Calculated properties

| compound | case | theory | remark | length of the shortest tantalum–tantalum bond [angstrom] | maximum bond distance r_max(Ta–Ta) [angstrom] | r(Ta_surf–Cl_ads) [angstrom] |
|---|---|---|---|---|---|---|
| uncovered (110) face of tantalum | surface Ta atom (bonded to 10 Ta, and to Cl of the adsorbate; level with the adsorbate-free surface's top heavy atom; one of 3 alike) beside reacted SiMe3Cl (split into C3H9Si (on Ta) and Cl (on Ta)), coverage 0.81 × 10¹⁴ cm⁻² | r2SCAN+rVV10 | other products may be lower | 2.79 | 3.30 | 2.67 |